Calculated properties

| Compound | Space group | Functional | Remark | Result |
|---|---|---|---|---|
| Ca2GeSiN4 | I-4 | r2SCAN | signs depend on the cell's orientation | ionic part of the EO coefficient r63 -2.19 pm/V; ionic part of the EO coefficient r41 -0.58 pm/V; ionic part of the EO coefficient r51 0.23 pm/V; ionic part of the EO coefficient r13 0.19 pm/V |
| SrCaNF | R3m | r2SCAN | signs depend on the cell's orientation | ionic part of the EO coefficient r51 -1.71 pm/V; ionic part of the EO coefficient r22 2.02 pm/V; ionic part of the EO coefficient r13 -1.73 pm/V; ionic part of the EO coefficient r33 0.28 pm/V |
| Ag3NSeO3 | R3c | r2SCAN | signs depend on the cell's orientation | ionic part of the EO coefficient r33 3.91 pm/V; ionic part of the EO coefficient r13 -2.42 pm/V; ionic part of the EO coefficient r22 0.95 pm/V; ionic part of the EO coefficient r51 -0.36 pm/V |
| IrSbTe | P213 | r2SCAN | signs depend on the cell's orientation | ionic part of the EO coefficient r41 0.01 pm/V |